Relaxed structures from a DFT study of Zn on Ga's site at the threading edge (a-type) dislocation in GaN (P63mc)

They can include metastable forms and reference structures, such as a clean host or a free molecule. Learned potentials proposed many of the starting structures, and made any amorphous part.

The defect in the dipole's cell (Ga339N340Zn, charge -1), relaxed in r2SCAN:
680
Lattice="27.1054 0 -0.0001 1.511 27.6512 -0.0001 0 0 10.3674" pbc="T T T"
Ga 16.188 1.612 -0.001
Ga 22.86 1.602 -0.001
Ga 12.819 1.768 0
Ga 26.248 1.753 0
Ga 2.555 1.932 0
Ga 9.426 1.944 0
Ga 4.122 4.733 0.001
Ga 7.867 4.752 0.002
Ga 19.522 7.014 0
Ga 17.973 9.809 0.003
Ga 21.074 9.774 0.003
Ga 14.91 9.947 0.002
Ga 24.166 9.852 0.003
Ga 27.195 10.046 0.002
Ga 11.895 10.133 0.001
Ga 19.519 12.545 0.004
Ga 22.58 12.567 0.004
Ga 16.496 12.696 0.002
Ga 25.589 12.767 0.002
Ga 13.5 12.9 0.001
Ga 1.445 13.059 0
Ga 10.526 13.128 0
Ga 4.453 13.269 -0.001
Ga 7.514 13.292 -0.001
Ga 21.038 15.258 0.002
Ga 18.052 15.424 0.002
Ga 24.02 15.467 0.002
Ga 15.078 15.668 0.002
Ga 26.982 15.77 0.002
Ga 12.078 15.867 0.002
Ga 2.898 15.976 0.002
Ga 9.046 16.022 0.004
Ga 5.969 16.063 0.003
Ga 19.648 18.094 -0.001
Ga 22.416 18.111 0
Ga 16.733 18.418 0.006
Ga 25.327 18.479 0.006
Ga 13.699 18.608 0.004
Ga 1.272 18.685 0.003
Ga 4.381 18.799 0.002
Ga 7.507 18.818 0.013
Ga 10.62 18.75 0.003
Ga 18.85 21.112 0.002
Ga 23.209 21.134 0
Ga 15.575 21.286 -0.001
Ga 26.5 21.332 -0.001
Ga 12.335 21.444 0.003
Ga 2.658 21.485 0.002
Ga 9.116 21.54 0.013
Ga 5.892 21.556 0.012
Ga 21.031 23.698 0.005
Ga 17.525 23.895 0.004
Ga 24.546 23.914 0.004
Ga 14.14 24.074 0
Ga 27.951 24.098 0
Ga 4.201 24.239 0.003
Ga 10.803 24.223 0.003
Ga 7.506 24.278 0
Ga 19.345 26.492 -0.001
Ga 22.719 26.494 -0.001
Ga 15.939 26.66 0.002
Ga 26.14 26.664 0.002
Ga 2.443 26.84 0.001
Ga 12.552 26.836 0.001
Ga 5.835 26.989 -0.001
Ga 9.175 26.987 -0.001
N 17.977 9.817 1.948
N 21.077 9.78 1.947
N 24.17 9.859 1.946
N 14.907 9.956 1.949
N 11.879 10.144 1.946
N 27.21 10.054 1.944
N 3.034 10.374 1.925
N 8.943 10.418 1.925
N 5.987 10.649 1.902
N 19.526 12.561 1.939
N 22.573 12.582 1.938
N 16.504 12.706 1.944
N 25.581 12.775 1.941
N 13.511 12.916 1.946
N 1.434 13.066 1.938
N 10.536 13.131 1.939
N 4.434 13.288 1.93
N 7.526 13.312 1.93
N 21.037 15.293 1.922
N 18.048 15.429 1.935
N 24.021 15.471 1.933
N 15.086 15.685 1.946
N 26.971 15.782 1.942
N 12.092 15.879 1.944
N 2.882 15.988 1.94
N 9.067 16.018 1.94
N 5.96 16.055 1.94
N 19.573 18.108 1.912
N 22.487 18.125 1.912
N 16.695 18.441 1.943
N 25.362 18.497 1.941
N 13.689 18.62 1.946
N 1.281 18.694 1.944
N 4.378 18.8 1.944
N 7.512 18.758 1.919
N 10.628 18.756 1.945
N 18.592 21.155 1.931
N 23.462 21.175 1.93
N 26.571 21.342 1.949
N 5.835 21.585 1.925
N 9.176 21.57 1.926
N 19.521 1.533 1.964
N 16.194 1.59 1.965
N 22.856 1.577 1.965
N 12.821 1.75 1.965
N 26.246 1.73 1.965
N 2.558 1.912 1.968
N 9.424 1.927 1.968
N 5.995 2.089 1.975
N 17.882 4.28 1.96
N 21.164 4.266 1.96
N 24.471 4.337 1.961
N 14.588 4.373 1.962
N 0.729 4.496 1.964
N 11.244 4.536 1.965
N 4.167 4.707 1.973
N 7.819 4.727 1.974
N 19.524 7.011 1.955
N 22.733 7.032 1.955
N 16.323 7.076 1.956
N 25.954 7.145 1.956
N 13.121 7.213 1.957
N 2.091 7.36 1.953
N 9.893 7.413 1.954
N 5.212 7.795 1.953
N 6.781 7.806 1.954
N 15.5 21.3 1.95
N 12.335 21.447 1.953
N 2.659 21.483 1.952
N 21.031 23.64 1.981
N 17.516 23.887 1.969
N 24.554 23.901 1.968
N 14.142 24.065 1.961
N 27.949 24.084 1.96
N 4.185 24.24 1.96
N 10.82 24.227 1.961
N 7.507 24.273 1.959
N 19.351 26.463 1.97
N 22.713 26.463 1.97
N 15.943 26.64 1.966
N 26.137 26.639 1.966
N 2.436 26.821 1.964
N 12.56 26.822 1.964
N 5.829 26.972 1.966
N 9.181 26.972 1.967
Ga 19.916 19.934 2.497
Ga 22.141 19.95 2.495
Ga 17.85 0.674 2.591
Ga 21.192 0.672 2.591
Ga 14.472 0.827 2.593
Ga 24.585 0.823 2.593
Ga 0.886 1.001 2.594
Ga 11.086 1.005 2.594
Ga 4.308 1.168 2.592
Ga 7.68 1.169 2.592
Ga 16.217 3.438 2.592
Ga 19.52 3.381 2.592
Ga 22.83 3.423 2.592
Ga 12.882 3.589 2.593
Ga 26.184 3.565 2.593
Ga 2.483 3.749 2.597
Ga 9.499 3.768 2.597
Ga 5.995 3.964 2.598
Ga 17.908 6.123 2.593
Ga 21.135 6.108 2.593
Ga 14.686 6.218 2.593
Ga 24.373 6.177 2.593
Ga 0.529 6.332 2.592
Ga 11.449 6.378 2.592
Ga 3.818 6.531 2.593
Ga 8.175 6.553 2.594
Ga 19.519 8.849 2.596
Ga 16.401 8.918 2.597
Ga 22.65 8.869 2.596
Ga 25.757 8.981 2.597
Ga 13.323 9.058 2.597
Ga 1.7 9.186 2.598
Ga 10.291 9.248 2.598
Ga 4.611 9.554 2.591
Ga 7.378 9.571 2.591
Ga 17.979 11.65 2.596
Ga 21.057 11.609 2.595
Ga 24.132 11.691 2.596
Ga 14.944 11.801 2.596
Ga 27.152 11.897 2.594
Ga 11.946 11.998 2.593
Ga 3.007 12.197 2.593
Ga 8.973 12.243 2.592
Ga 5.988 12.409 2.591
Ga 19.512 14.378 2.593
Ga 22.575 14.399 2.593
Ga 16.498 14.54 2.594
Ga 25.583 14.607 2.592
Ga 13.524 14.768 2.593
Ga 1.439 14.901 2.593
Ga 10.531 14.969 2.592
Ga 4.445 15.097 2.594
Ga 7.507 15.126 2.589
Ga 21.036 17.09 2.578
Ga 18.057 17.248 2.589
Ga 24.015 17.289 2.589
Ga 15.129 17.533 2.593
Ga 26.939 17.62 2.593
Ga 12.11 17.723 2.591
Ga 2.867 17.817 2.591
Ga 5.966 17.899 2.583
Ga 9.04 17.863 2.583
Ga 16.985 20.263 2.589
Ga 25.079 20.313 2.588
Ga 13.861 20.454 2.587
Ga 28.22 20.519 2.587
Ga 4.317 20.639 2.58
Ga 10.68 20.599 2.58
Zn 7.502 20.654 2.593
Ga 19.159 22.913 2.593
Ga 22.906 22.931 2.592
Ga 15.761 23.119 2.585
Ga 26.318 23.156 2.585
Ga 2.565 23.309 2.584
Ga 12.43 23.277 2.584
Ga 5.861 23.367 2.581
Ga 9.146 23.354 2.581
Ga 21.031 25.545 2.588
Ga 17.599 25.719 2.591
Ga 24.472 25.731 2.591
Ga 14.205 25.895 2.591
Ga 27.885 25.911 2.591
Ga 4.165 26.064 2.591
Ga 7.506 26.103 2.589
Ga 10.839 26.053 2.591
N 17.912 6.128 4.547
N 21.128 6.114 4.546
N 14.711 6.217 4.546
N 24.348 6.182 4.545
N 0.447 6.323 4.542
N 11.534 6.365 4.543
N 3.561 6.489 4.522
N 8.438 6.51 4.524
N 19.516 8.843 4.54
N 16.403 8.906 4.54
N 22.643 8.863 4.539
N 13.342 9.042 4.539
N 25.741 8.969 4.537
N 1.662 9.166 4.533
N 10.333 9.223 4.534
N 4.539 9.537 4.503
N 7.454 9.554 4.504
N 17.969 11.632 4.535
N 21.056 11.595 4.535
N 24.14 11.673 4.534
N 14.939 11.782 4.537
N 27.157 11.88 4.534
N 11.943 11.976 4.537
N 3.003 12.19 4.524
N 8.979 12.233 4.525
N 5.989 12.369 4.512
N 19.5 14.349 4.525
N 22.588 14.37 4.524
N 16.494 14.526 4.533
N 25.59 14.596 4.531
N 13.519 14.746 4.538
N 1.443 14.887 4.532
N 10.525 14.955 4.534
N 4.451 15.079 4.528
N 7.5 15.1 4.526
N 21.038 17.013 4.495
N 18.084 17.244 4.519
N 23.991 17.287 4.518
N 15.15 17.517 4.539
N 26.919 17.609 4.536
N 12.123 17.707 4.538
N 2.854 17.804 4.535
N 9.05 17.844 4.534
N 5.948 17.881 4.533
N 20.246 19.857 4.546
N 21.814 19.868 4.545
N 17.137 20.251 4.547
N 24.931 20.304 4.545
N 13.911 20.45 4.548
N 28.171 20.519 4.546
N 4.289 20.635 4.542
N 10.708 20.591 4.543
N 2.551 23.331 4.55
N 5.858 23.404 4.548
N 9.148 23.389 4.549
N 17.847 0.698 4.559
N 21.195 0.699 4.559
N 14.473 0.852 4.557
N 24.583 0.853 4.556
N 0.884 1.031 4.559
N 11.087 1.03 4.559
N 4.312 1.206 4.563
N 7.676 1.206 4.563
N 19.519 3.397 4.553
N 22.828 3.443 4.553
N 16.218 3.455 4.553
N 12.89 3.604 4.554
N 26.176 3.586 4.554
N 2.469 3.766 4.562
N 9.513 3.78 4.562
N 5.995 4.027 4.575
N 7.502 20.657 4.615
N 19.209 22.939 4.565
N 22.858 22.958 4.564
N 15.786 23.13 4.556
N 26.294 23.171 4.555
N 12.443 23.294 4.551
N 21.032 25.579 4.566
N 17.605 25.741 4.559
N 24.466 25.756 4.559
N 14.21 25.92 4.556
N 27.88 25.941 4.556
N 4.167 26.095 4.557
N 7.505 26.136 4.555
N 10.836 26.081 4.558
Ga 4.885 7.714 5.087
Ga 7.111 7.73 5.088
Ga 16.188 1.612 5.183
Ga 19.52 1.553 5.183
Ga 22.86 1.602 5.183
Ga 12.819 1.768 5.184
Ga 26.248 1.753 5.184
Ga 2.556 1.932 5.184
Ga 9.426 1.944 5.184
Ga 5.995 2.118 5.181
Ga 17.882 4.293 5.182
Ga 21.162 4.281 5.182
Ga 14.592 4.386 5.181
Ga 24.465 4.353 5.181
Ga 0.711 4.508 5.179
Ga 11.262 4.545 5.178
Ga 4.122 4.733 5.185
Ga 7.867 4.752 5.186
Ga 19.522 7.014 5.183
Ga 22.72 7.036 5.183
Ga 16.334 7.077 5.182
Ga 25.911 7.146 5.181
Ga 13.166 7.211 5.18
Ga 1.946 7.352 5.181
Ga 10.042 7.402 5.181
Ga 17.973 9.809 5.187
Ga 21.074 9.774 5.187
Ga 14.91 9.947 5.186
Ga 24.166 9.852 5.187
Ga 27.195 10.046 5.186
Ga 11.895 10.133 5.185
Ga 3.013 10.376 5.18
Ga 8.968 10.418 5.18
Ga 5.99 10.576 5.168
Ga 19.519 12.545 5.188
Ga 22.58 12.567 5.188
Ga 16.496 12.696 5.186
Ga 25.589 12.767 5.185
Ga 13.5 12.9 5.185
Ga 1.445 13.059 5.183
Ga 10.526 13.128 5.184
Ga 4.453 13.268 5.183
Ga 7.514 13.291 5.181
Ga 21.038 15.258 5.186
Ga 18.052 15.424 5.186
Ga 24.02 15.467 5.186
Ga 15.078 15.668 5.186
Ga 26.982 15.77 5.185
Ga 12.078 15.868 5.185
Ga 2.898 15.977 5.185
Ga 9.045 16.022 5.18
Ga 5.97 16.063 5.179
Ga 19.648 18.094 5.183
Ga 22.416 18.111 5.183
Ga 16.733 18.418 5.19
Ga 25.328 18.478 5.189
Ga 13.699 18.608 5.187
Ga 1.273 18.685 5.186
Ga 4.383 18.8 5.177
Ga 7.507 18.832 5.179
Ga 10.618 18.752 5.178
Ga 18.85 21.112 5.186
Ga 23.209 21.134 5.184
Ga 15.575 21.286 5.183
Ga 26.5 21.332 5.182
Ga 12.334 21.445 5.179
Ga 2.659 21.486 5.178
Ga 9.104 21.534 5.18
Ga 5.905 21.55 5.179
Ga 21.031 23.698 5.189
Ga 17.525 23.895 5.188
Ga 24.546 23.914 5.188
Ga 14.14 24.074 5.182
Ga 27.951 24.098 5.182
Ga 4.201 24.238 5.179
Ga 10.804 24.222 5.179
Ga 7.506 24.275 5.176
Ga 19.345 26.492 5.183
Ga 22.719 26.494 5.183
Ga 15.939 26.66 5.185
Ga 26.14 26.664 5.185
Ga 2.443 26.84 5.184
Ga 12.552 26.836 5.184
Ga 5.835 26.988 5.182
Ga 9.174 26.987 5.182
N 19.521 1.533 7.148
N 16.193 1.59 7.149
N 22.856 1.576 7.149
N 12.82 1.748 7.149
N 26.248 1.728 7.148
N 17.882 4.28 7.144
N 21.164 4.266 7.144
N 24.471 4.336 7.145
N 14.587 4.373 7.146
N 0.729 4.495 7.148
N 11.243 4.536 7.149
N 19.524 7.011 7.139
N 22.733 7.032 7.139
N 16.323 7.076 7.139
N 25.954 7.145 7.139
N 13.121 7.213 7.141
N 2.092 7.36 7.137
N 9.893 7.413 7.138
N 5.212 7.796 7.137
N 6.781 7.807 7.138
N 17.977 9.817 7.132
N 21.077 9.78 7.131
N 24.17 9.859 7.13
N 14.906 9.956 7.133
N 11.878 10.146 7.13
N 27.21 10.054 7.128
N 3.034 10.375 7.109
N 8.943 10.418 7.109
N 5.988 10.65 7.086
N 19.526 12.561 7.123
N 22.573 12.582 7.122
N 16.504 12.706 7.127
N 25.581 12.775 7.125
N 13.51 12.917 7.13
N 1.435 13.067 7.122
N 10.534 13.135 7.123
N 4.437 13.292 7.114
N 7.526 13.314 7.114
N 21.037 15.293 7.106
N 18.048 15.429 7.119
N 24.022 15.472 7.117
N 15.085 15.686 7.13
N 26.972 15.783 7.126
N 12.089 15.881 7.127
N 2.884 15.99 7.123
N 9.059 16.028 7.121
N 5.968 16.065 7.12
N 19.573 18.108 7.096
N 22.487 18.125 7.095
N 16.694 18.441 7.127
N 25.363 18.497 7.125
N 13.687 18.622 7.129
N 1.283 18.695 7.127
N 4.381 18.801 7.123
N 7.51 18.812 7.134
N 10.625 18.757 7.123
N 18.59 21.155 7.115
N 23.464 21.175 7.114
N 15.495 21.301 7.134
N 26.576 21.342 7.133
N 12.321 21.449 7.133
N 2.673 21.484 7.132
N 9.123 21.542 7.143
N 5.889 21.556 7.143
N 14.139 24.063 7.144
N 27.952 24.082 7.144
N 4.194 24.226 7.141
N 10.812 24.214 7.141
N 7.507 24.27 7.138
N 15.942 26.639 7.15
N 26.138 26.638 7.149
N 2.439 26.816 7.148
N 12.557 26.817 7.148
N 5.83 26.968 7.15
N 9.18 26.969 7.15
N 2.558 1.911 7.151
N 9.423 1.926 7.152
N 5.995 2.088 7.159
N 4.167 4.707 7.157
N 7.819 4.726 7.158
N 21.031 23.64 7.165
N 17.515 23.886 7.153
N 24.555 23.901 7.152
N 19.351 26.463 7.154
N 22.713 26.463 7.154
Ga 19.916 19.935 7.68
Ga 22.142 19.951 7.678
Ga 17.85 0.674 7.775
Ga 21.192 0.672 7.775
Ga 14.471 0.826 7.776
Ga 24.585 0.823 7.777
Ga 0.888 0.998 7.778
Ga 11.085 1.002 7.778
Ga 4.308 1.166 7.776
Ga 7.68 1.168 7.776
Ga 16.217 3.438 7.776
Ga 19.52 3.381 7.776
Ga 22.83 3.422 7.776
Ga 12.881 3.588 7.777
Ga 26.185 3.564 7.777
Ga 2.483 3.749 7.781
Ga 9.499 3.767 7.781
Ga 5.995 3.964 7.782
Ga 17.908 6.123 7.777
Ga 21.135 6.108 7.777
Ga 14.685 6.217 7.776
Ga 24.374 6.177 7.776
Ga 0.529 6.331 7.776
Ga 11.449 6.378 7.776
Ga 3.819 6.53 7.777
Ga 8.175 6.553 7.778
Ga 19.519 8.849 7.78
Ga 16.401 8.918 7.78
Ga 22.65 8.869 7.78
Ga 25.758 8.981 7.781
Ga 13.323 9.059 7.78
Ga 1.701 9.187 7.781
Ga 10.291 9.248 7.781
Ga 4.611 9.554 7.775
Ga 7.378 9.572 7.774
Ga 17.978 11.65 7.78
Ga 21.057 11.609 7.779
Ga 24.132 11.691 7.779
Ga 14.944 11.801 7.779
Ga 27.153 11.897 7.777
Ga 11.945 12 7.777
Ga 3.008 12.199 7.776
Ga 8.972 12.244 7.776
Ga 5.988 12.409 7.776
Ga 19.511 14.378 7.777
Ga 22.575 14.399 7.777
Ga 16.497 14.541 7.777
Ga 25.584 14.608 7.776
Ga 13.522 14.769 7.777
Ga 1.44 14.901 7.776
Ga 10.527 14.973 7.775
Ga 4.449 15.101 7.777
Ga 7.507 15.124 7.776
Ga 21.036 17.09 7.761
Ga 18.056 17.249 7.773
Ga 24.015 17.29 7.773
Ga 15.128 17.534 7.777
Ga 26.94 17.621 7.777
Ga 12.11 17.723 7.775
Ga 2.866 17.817 7.776
Ga 5.954 17.893 7.774
Ga 9.051 17.858 7.774
Ga 16.982 20.264 7.773
Ga 25.082 20.313 7.772
Ga 1.119 20.52 7.771
Ga 13.856 20.455 7.77
Ga 4.309 20.629 7.771
Ga 7.504 20.65 7.767
Ga 10.69 20.589 7.772
Ga 19.158 22.913 7.777
Ga 22.906 22.931 7.776
Ga 15.761 23.119 7.769
Ga 26.319 23.156 7.769
Ga 2.565 23.309 7.771
Ga 12.43 23.277 7.771
Ga 5.864 23.381 7.773
Ga 9.144 23.368 7.773
Ga 21.031 25.545 7.772
Ga 17.598 25.719 7.775
Ga 24.472 25.731 7.775
Ga 14.204 25.894 7.775
Ga 27.886 25.91 7.775
Ga 10.837 26.048 7.774
Ga 4.167 26.058 7.774
Ga 7.506 26.104 7.774
N 17.847 0.698 9.742
N 21.195 0.699 9.742
N 14.473 0.852 9.74
N 24.583 0.853 9.74
N 0.884 1.031 9.742
N 11.087 1.03 9.742
N 4.312 1.206 9.746
N 7.676 1.206 9.746
N 19.519 3.397 9.737
N 22.828 3.443 9.737
N 16.218 3.455 9.737
N 12.89 3.604 9.738
N 26.176 3.586 9.737
N 2.469 3.766 9.745
N 9.514 3.78 9.746
N 17.912 6.128 9.73
N 21.128 6.114 9.73
N 14.711 6.217 9.729
N 24.348 6.182 9.729
N 0.447 6.323 9.726
N 11.534 6.365 9.726
N 3.561 6.49 9.706
N 8.438 6.51 9.707
N 19.516 8.843 9.724
N 16.403 8.906 9.724
N 22.643 8.863 9.723
N 13.341 9.042 9.722
N 25.741 8.969 9.721
N 1.662 9.166 9.716
N 10.333 9.223 9.718
N 4.539 9.537 9.687
N 7.454 9.554 9.687
N 17.969 11.632 9.719
N 21.056 11.595 9.718
N 24.14 11.673 9.717
N 14.939 11.782 9.721
N 27.157 11.88 9.718
N 11.943 11.976 9.721
N 3.003 12.19 9.708
N 8.979 12.233 9.708
N 5.989 12.37 9.696
N 19.5 14.349 9.708
N 22.588 14.37 9.708
N 16.494 14.526 9.716
N 25.59 14.596 9.714
N 13.518 14.745 9.721
N 1.443 14.887 9.716
N 10.524 14.955 9.716
N 4.452 15.079 9.711
N 7.5 15.103 9.711
N 21.038 17.013 9.678
N 18.084 17.244 9.702
N 23.99 17.287 9.701
N 15.15 17.517 9.722
N 26.919 17.61 9.72
N 12.123 17.706 9.722
N 2.853 17.804 9.719
N 9.055 17.843 9.713
N 5.943 17.881 9.712
N 20.246 19.857 9.73
N 21.814 19.868 9.728
N 17.137 20.251 9.73
N 24.931 20.303 9.728
N 13.91 20.45 9.73
N 28.172 20.52 9.728
N 4.285 20.63 9.72
N 10.712 20.585 9.722
N 7.502 20.655 9.72
N 19.209 22.939 9.749
N 22.858 22.958 9.748
N 15.786 23.13 9.74
N 26.294 23.171 9.738
N 2.552 23.33 9.735
N 12.441 23.293 9.736
N 5.861 23.409 9.727
N 9.145 23.394 9.728
N 21.032 25.579 9.749
N 17.605 25.741 9.743
N 24.466 25.756 9.742
N 14.21 25.92 9.74
N 27.88 25.94 9.74
N 4.167 26.094 9.739
N 7.505 26.137 9.738
N 10.836 26.08 9.74
N 5.995 4.027 9.758
Ga 4.885 7.714 10.27
Ga 7.111 7.73 10.272
Ga 19.52 1.553 10.366
Ga 5.995 2.118 10.365
Ga 17.881 4.293 10.366
Ga 21.162 4.28 10.366
Ga 14.592 4.386 10.364
Ga 24.465 4.353 10.364
Ga 0.711 4.508 10.362
Ga 11.263 4.545 10.362
Ga 22.72 7.036 10.366
Ga 16.334 7.077 10.366
Ga 25.911 7.146 10.364
Ga 13.166 7.211 10.364
Ga 1.946 7.352 10.364
Ga 10.043 7.402 10.364
Ga 3.013 10.376 10.364
Ga 8.968 10.418 10.364
Ga 5.99 10.576 10.352
